DFT results

With DFT (r2SCAN), we obtain for a near-interface dangling-bond defect on a Si atom bonded to three C atoms, in SiO2 on the polar (0001)/(000-1) surfaces of 4H-SiC (0.8 Å into the 4H-SiC from interface 1, the Si face, (0001), of 4H-SiC against SiO2, total charge 0, reaction: Si• + H2S → Si-SH + H) (remark: one path at one site in one model; more than one step, with one saddle converged; not checked against measurements) a TS energy referenced to the separated reactants, neutral dangling bond and gas-phase H2S of 2.22 eV.
With HISS, we obtain for a gallium dangling bond back-bonded to three nitrogen atoms near the interface of SiO2 on polar Al0.25Ga0.75N faces (0.6 Å into the Al0.25Ga0.75N from interface 1, the metal face, (0001), of Al0.25Ga0.75N against SiO2, total charge 0, reaction: among the atoms of Ga• + H2S, a step that breaks Ga-O and S-H and forms Al-S, Ga-O and O-H) (remark: one path at one site in one model; a more direct path may be much lower; more than one step, with one saddle converged; not checked against measurements) a TS energy referenced to the separated reactants, neutral dangling bond and gas-phase H2S of 1.01 eV.